Simulation summary

Within LDA, AlN in Fm-3m is found to have a calculated bandgap of 4.8 eV. Experiment gives AlN (phase not stated) a band gap of 5.9 eV (298 K, listed as indirect).
Within HSE06, Ca2RhPdZn in Cm is found to have a mean atomic volume of 21 Å3/atom.